Computed values

* (001)-oriented TaAs4O8F surface (P4mm): r²SCAN (remark: may be polar) surface energy σ 0.38 J/m^2
* Hf3S4 (Pnnm): Boltzmann transport at a constant relaxation time (r2SCAN's bands fitted to HSE06's, with spin-orbit coupling) S (undoped, T = 300 K) -6 μV/K, transport effective mass of electrons for n = 10²⁰ cm⁻³ at 300 K 0.42 m₀, CRTA Seebeck coefficient α at an n-type carrier density of 10²⁰ cm⁻³ and 300 K -6 μV/K, hole conductivity effective mass m*c (p = 10²⁰ cm⁻³, T = 300 K) 0.44 m₀, CRTA Seebeck coefficient α at a p-type carrier density of 10²⁰ cm⁻³ and 300 K -5 μV/K, complexity factor Nv*K* at an electron doping level of 10²⁰ cm⁻³ and T = 300 K 3.2
* LuBO3 (lutetium borate) (Imma), (121) facet: r²SCAN (remark: perhaps lowered by a distortion) surface energy σ 0.12 J/m^2
* (110)-oriented CuBS2 surface (I-42d): r²SCAN valence band maximum below the vacuum level 5.54 eV
* Li2ZnBr4 (lithium zinc bromide) (Pnma), (210) facet: r2SCAN+rVV10 surface energy σ 0.21 J/m^2
* KDy2CuO4 (P-3m1): r2SCAN+U formation energy -2.90 eV/atom
* (110)-oriented Au3Ge5P6 surface (I-43m): r2SCAN+rVV10 vacuum work function 5.22 eV
* (110)-oriented BeCdSi2P4 surface (I-4): r²SCAN surface energy σ 0.93 J/m^2
* LiAl2F7 (C2/c), temperature: 300, grain: 20: r²SCAN lattice thermal conductivity κL in the c direction at 300 K from the phonon BTE with the r2SCAN functional 6.08 W/(m K)
* Tb3Cu3Sb4 (I-43d): r2SCAN, of the electrons alone, at long wavelengths birefringence δ 0.000, refractive index n 4.787
* K2SnP2 (Ibam): r2SCAN+rVV10 shear modulus G 9.5 GPa, Young's modulus 25.4 GPa
* Ga3AsS3 (Pmm2): r²SCAN B0 45 GPa